[r2SCAN with spin–orbit coupling] Mn2CoRh9 (P4/mmm, #123): orbital moments (spins along c, Mn) = 0.022 μB, orbital moments (spins along a, Mn) = 0.025 μB